[PBEsol] Co (Fm-3m), in shear on (111) along [11-2], other stresses relaxed: net magnetic moment of the 1-atom cell under a shear strain of 0% = 1.61 μ_B, net magnetic moment of the 1-atom cell under a shear strain of 1.4% = 1.61 μ_B, net magnetic moment of the 1-atom cell under a shear strain of 3.5% = 1.61 μ_B, net magnetic moment of the 1-atom cell under a shear strain of 7% = 1.62 μ_B